Computed values

When the hafnium tantalum carbide HfTaC$_{2}$ [No. 166] is calculated with r2SCAN, the resistivity at 300 K of a square wire 8 nm wide in r2SCAN is 29.8 μΩ cm. When Ti$_{4}$B$_{4}$CO [No. 160] is calculated with r2SCAN, the resistivity at 300 K of a square wire 8 nm wide in r2SCAN is 32.5 μΩ cm. When Nb$_{3}$SiC$_{3}$ [No. 194] is calculated with r2SCAN, the resistivity at 300 K of a square wire 8 nm wide in r2SCAN is 65.3 μΩ cm. We ran r2SCAN on PdAu$_{3}$Be$_{4}$ intermetallic [No. 146] and found that its resistivity at 300 K of a square wire 8 nm wide in r2SCAN is 29.8 μΩ cm. When LiPt$_{2}$Cu$_{2}$ intermetallic [No. 166] is calculated with r2SCAN, the resistivity at 300 K of a square wire 8 nm wide in r2SCAN is 7.5 μΩ cm. We ran r2SCAN on Hf$_{2}$B$_{2}$C [No. 166] and found that its resistivity at 300 K of a square wire 8 nm wide in r2SCAN is 30.9 μΩ cm. When the titanium tantalum carbide TiTaC$_{2}$ [No. 141] is calculated with r2SCAN, the resistivity at 300 K of a square wire 8 nm wide in r2SCAN is 20.5 μΩ cm. We ran r2SCAN on CsCl-type MgRh [Pm-3m] and found that its resistivity at 300 K of a square wire 8 nm wide in r2SCAN is 12.3 μΩ cm.